Calculated properties

According to PBE0, Sr$_{3}$Sb$_{2}$O$_{8}$ in R$\bar{3}$m, rhombohedral has a calculated band gap of 5.18 eV.
At the sX-LDA level, Hg$_{2}$CaBaAs$_{2}$ in P$\bar{3}$m1, trigonal shows a calculated band gap of 0.00 eV.
According to HSE06+D3(BJ), C$_{5}$H$_{5}$Br$_{2}$N in Pca2$_{1}$, orthorhombic (external pressure of 6 GPa) has a calculated band gap of 3.01 eV.
At the DFT-LDA level, V$_{3}$S$_{2}$Te$_{4}$ in P3m1, trigonal (lattice parameters set to Nb$_{3}$S$_{2}$Te$_{4}$ values) shows a calculated band gap of 0.00 eV.
According to HSE, ZrHf$_{3}$N$_{2}$Te$_{2}$ in P3m1, trigonal has a calculated band gap of 0.00 eV.
At the HISS level, C$_{6}$H$_{12}$N$_{2}$O$_{8}$ in P$\bar{1}$, triclinic (external pressure of 4 GPa) shows a calculated band gap of 6.50 eV.
According to GGA-PBEsol, HgBe$_{2}$CdTe$_{4}$ in I$\bar{4}$2m, tetragonal has a calculated band gap of 0.89 eV.
According to DFT-LDA, In3Ga2As2Sb3 in C2 has a calculated band gap of 0.00 eV.
According to HSE, Ca$_{3}$As$_{2}$ in P6$_{3}$/mmc, hexagonal has a calculated band gap of 1.98 eV.
According to B3PW91, WGaInO$_{6}$ in P$\bar{3}$1c, trigonal (uniaxial strain ∥ [0001]: -1.5%, transverse dimensions constant) has a calculated band gap of 4.46 eV.
According to r2SCAN0, Al$_{2}$Ga$_{2}$Sc$_{3}$N$_{7}$ in R3m, rhombohedral (uniaxial strain ∥ [11$\bar{2}$0]: +2.4%, transverse dimensions constant) has a calculated band gap of 2.76 eV.
At the BEEF-vdW level, Mo$_{3}$NbS$_{7}$Se in Cm, monoclinic shows a calculated band gap of 0.00 eV.
According to GGA-PBEsol, NiCo$_{3}$Y$_{2}$Si$_{4}$ in C222, orthorhombic has a calculated band gap of 0.00 eV.
According to OFR2, SnRb$_{2}$Se$_{2}$O$_{8}$ in R$\bar{3}$m, rhombohedral has a calculated band gap of 2.77 eV.
At the optB88-vdW level, Y$_{2}$S$_{2}$Se in R$\bar{3}$m, rhombohedral shows a calculated band gap of 2.34 eV.
According to HSE, Al$_{2}$Ga$_{3}$InAs$_{2}$Sb$_{4}$ in P1, triclinic (uniaxial strain ∥ [010]: -1%) has a calculated band gap of 1.07 eV.
At the HISS level, Au$_{9}$PdAg$_{2}$ in C2/m, monoclinic shows a calculated band gap of 0.00 eV.
At the revTPSS level, Zn$_{4}$CdS$_{2}$Se$_{3}$ in Imm2, orthorhombic (biaxially strained by -2% in the (100) plane) shows a calculated band gap of 1.41 eV.
At the PBE0 level, Be$_{4}$KAs$_{2}$P in C2/m, monoclinic (remark: doubtful: the cell may not be fully relaxed) shows a calculated band gap of 1.28 eV.
At the SCC-DFTB+LJ (tight binding) level, C$_{23}$H$_{25}$NO$_{4}$ in P$\bar{1}$, triclinic shows a calculated band gap of 2.22 eV.
According to LDA (VWN), CoPt3 in Pm-3m (-1% uniaxial strain along [001]) has a calculated band gap of 0.00 eV.
According to r²SCAN, AgAl4 in R-3m (-2.4% uniaxial strain along [1-100]) has a calculated band gap of 0.00 eV.
When unstrained SrCu2O2 (tetragonal, I41/amd) is measured, the optical gap is 3.3 eV (direct, approximate). According to DFT-LDA, SrCu2O2 in I41/amd (on the lattice of BaCu2O2) has a calculated band gap of 1.66 eV.
In experiments on unstrained CrSi2 (P6222), the band gap is 0.34 eV (300 K, bulk sample). At the MVS level, C40 CrSi$_{2}$ in P6$_{2}$22, hexagonal (biaxially strained by +0.75% in the (0001) plane) shows a calculated band gap of 0.26 eV.
According to HSE, C$_{10}$H$_{8}$Br$_{2}$F$_{2}$N$_{2}$Ni in P$\bar{1}$, triclinic (external pressure of 0.5 GPa) has a calculated band gap of 3.63 eV.
At the GGA-PBEsol level, Bi$_{3}$Rh$_{4}$Ti$_{4}$As in P$\bar{4}$3m, cubic shows a calculated band gap of 0.72 eV.
At the mBEEF level, TiZr$_{4}$S$_{5}$ in C2/m, monoclinic shows a calculated band gap of 0.00 eV.
At the BEEF-vdW level, MoHf$_{3}$C$_{3}$N in Amm2, orthorhombic shows a calculated band gap of 0.00 eV.
According to r²SCAN, Ba2SnI6 in R-3m (on the lattice of Sr2SnI6) has a calculated band gap of 1.99 eV.
According to HSE, Ni$_{3}$CoV$_{4}$Si$_{4}$ in Pmm2, orthorhombic (external pressure of 4 GPa) has a calculated band gap of 0.00 eV.
According to SCAN, MgV2B6 in P6/mmm has a calculated band gap of 0.00 eV.
According to GW (G0W0 from r2SCAN), In$_{2}$AlSe$_{3}$ in P1, triclinic (uniaxial strain ∥ [010]: +1.2%) has a calculated band gap of 2.03 eV.